## AlOs [Pm-3m], Pt_Os, rich limits set by the pure elements or spontaneous vacancies, ignoring other compounds
RPBE on r²SCAN geometries results
remark: not checked against measurements
Pt impurity formation energy in the Os-rich limit, referenced to bulk Pt: -1.55 eV
Pt impurity formation energy in the Al-rich limit, referenced to bulk Pt: -2.28 eV

## bare (010) β-Ga2O3, C atom (bonded to H and 2 C; one of 3 alike) of intact adsorbed pyridine, coverage 0.73 per nm²
r²SCAN on r²SCAN+rVV10 geometries results
remark: the surface is metastable, as it has a lower form
ground-state partial charge on C from Bader analysis: 0.04 e
atoms-in-molecules (AIM) charge on C with the core vacancy present and its charge counted: -1.26 e
increase in the adsorbate's Bader electron population with the core hole (an overestimate of the charge transfer): 0.21
initial-state C 1s CLS range over like atoms (max − min): 0.30 eV

## gaseous Pt(OOH)F5
ωB97X-D3(BJ) results
remark: a species has a lower, rearranged form
dipole moment: 8.05 D

## 1,3-cyclohexadiene molecule adsorbed on the (111) surface of platinum, chd: 1,3-cyclohexadiene
rev-vdW-DF2 results
remark: this method missed its lab check
adsorbate binding energy (negative = attractive): -2.43 eV
E_form using CH4 gas and H2 gas as references: 4.12 eV